Computed values

Crystal, Symmetry, Case, Functional, Result
Fe3Ge, Pm-3m, +1% uniaxial strain along [001], DFT (LDA), orbital magnetic moment μL of the most magnetic species 0.076 μ_B; strain energy per atom 0.157 meV/atom; uniaxial stress σ (positive in tension) 0.980 GPa
ordered InP0.25Sb0.75, "I-42m, no. 121", fixed In4AsSb3 cell, CAM-B3LYP, computed minimum direct energy gap 2.185 eV
La3FeGaS7, P63, no spin, hybrid DFT (HSE06), computed minimum direct energy gap 3.201 eV
K2Ba2SbBi, "P4mm, no. 99", -, DFT (r2SCAN), heat of formation -0.8 eV per atom